With LDA+U, we obtain for MnCuCs2I3Cl3 in Fmm2 (remark: doubtful: it includes the strain energy of another functional's geometry) a mixing enthalpy with respect to I4/mmm Cs2CuMnCl6 and I4/mmm Cs2CuMnI6 of 18.40 meV/atom. Calculations on MnCuCs2I2Cl4 in Fmmm with M06-SX (remark: doubtful: it includes the strain energy of another functional's geometry) yield a mixing enthalpy with respect to I4/mmm Cs2CuMnCl6 and I4/mmm Cs2CuMnI6 of 15.12 meV/atom.